Calculated properties

## PbTi2SiO6 (space group Fm-3m), at 8 GPa
LDA results
remark: doubtful
conduction-band effective mass: 0.59 m_0